Computed values

When the band of the torsion of OH bonded to Hf (the lower in wavenumber of 2 such; one mode per cell) at the reacting site after the step O-Hf(C5H5)(NMe2)(OH)* + H2O → O-Hf(C5H5)(OH)2* + HNMe2 (earlier: HfCp(NMe2)3 binds at O-H and loses NMe2 as HNMe2, then H2O replaces the grafted group's NMe2 with OH, releasing HNMe2) on α-cristobalite SiO2(101) with 4.9 single silanols per nm² (1.6 nm² cell) is calculated with PBEsol (remark: not checked against measurements; the product may have lower forms; less sure, as it couples to atoms that were held; rough, from few k-points), the in-plane infrared intensity Ix + Iy per cell is 24 km/mol.